Computed values

Mg2AgAu [P4/mmm, #123] by r²SCAN → highest NQR line (Au) 17.6 MHz
CaRh2IrGa4 [R-3m] by r²SCAN → highest NQR line (Ir) 23.1 MHz
Y2FeAu [P4/mmm, #123] by r²SCAN → highest NQR line (Au) 122 MHz
CrCoIr6 [P-6m2, #187] by r²SCAN → highest NQR line (Co) 0.385 MHz
Hg2MnTa2Se6 [C2/m, #12] by r²SCAN+rVV10 → highest NQR line (Mn) 0.442 MHz
GaSnBiTe [R3m] by r²SCAN+rVV10 → highest NQR line (Bi) 9.08 MHz, field gradient Vzz (Te) -27.0 ×10²¹ V/m²
CaLaBi [I4/mmm, #139] by r²SCAN+rVV10 → highest NQR line (La) 0.725 MHz, field gradient Vzz (Bi) -1.27 ×10²¹ V/m², quadrupole coupling size (Bi) 12.9 MHz, highest NQR line (Bi) 2.16 MHz